{"formula": "Pd2NiTe6", "sg": "P-31m", "xc": "PBEsol+DMFT", "maximum PM-phase persistent d-shell moment [μB]": 0.084, "largest instantaneous d-electron local moment [μB]": 1.015, "quasiparticle mass enhancement": 1.071}